Q: What does HSE06 give for Y4ZnGa3 [Pmm2]?
A: The D(E) averaged from about 0.4 eV below to about 0.4 eV above E_F is 0.637 states/eV per atom.

Task: estimate the HSE06 result for the (100) surface of Cu2GeSeTe2 [Imm2] (4.2 Å film).
Answer: theoretical lowest direct band-gap energy E_dir 1.513 eV

Task: estimate the HSE06 result for BaSrPd2P2 [P-3m1].
Answer: D(E) averaged from about 0.4 eV below to about 0.4 eV above E_F 0.300 states/eV per atom

Task: estimate the HSE06 result for the neutral magnesium vacancy (V_Mg) (next to 10 Mg and 2 Zn) in Mg5Zn [R32] (supercell of 48 atoms) (remark: doubtful).
Answer: D(E) averaged from about 0.4 eV below to about 0.4 eV above E_F 0.286 states/eV per atom

Task: estimate the vdW-DF-cx result for ScTiNi [Pnma].
Answer: D(E) averaged from about 0.4 eV below to about 0.4 eV above E_F 0.886 states/eV per atom

Q: What does PBEsol give for the neutral platinum vacancy (V_Pt) (7-fold site) in Ca3Pt7Zn2 [C2/m] (supercell of 36 atoms)?
A: The D(E) averaged from about 0.4 eV below to about 0.4 eV above E_F is 0.496 states/eV per atom.

Task: estimate the HSE06 result for Nb substituting for Ti in Sc3Ti2TaN6 [C2/m] (1 in 6).
Answer: D(E) averaged from about 0.4 eV below to about 0.4 eV above E_F 0.262 states/eV per atom

Q: What does PET-OMat-S (machine-learned potential) give for a germanium dopant on an aluminum site (Ge_Al) (4-fold site) in brownmillerite-type dicalcium aluminate (substituted fraction x = 1/8)?
A: The energy of substitution is 4.96 eV.

Task: estimate the PET-OMAD-S (machine-learned potential) result for the ScRu4Sn6(100) surface [I-42m] (10.2 Å thin film).
Answer: E_surf 1.69 J/m^2

Task: estimate the PET-OMat-S (machine-learned potential) result for an iron dopant on a platinum site (Fe_Pt) in Ca3PtZn3 [P-1] (substituted fraction x = 1/4).
Answer: energy of substitution 2.93 eV

Q: What does r2SCAN give for the neutral bromine vacancy (V_Br) (3-fold site) in Cs3Li2Br5 [Imm2] (relative to the pure elements, supercell of 30 atoms)?
A: The energy of formation is 4.51 eV.

Q: What does r2SCAN+D3(BJ)-ATM give for Cu2Ga4P2Se3S [C2]?
A: The hole effective mass (harmonic mean over directions) is 0.296 m_0 and the excess enthalpy over a mechanical mixture of I-4m2 CuGa2PSe2 and I-4m2 CuGa2PS2 is 0.299 meV atom⁻¹.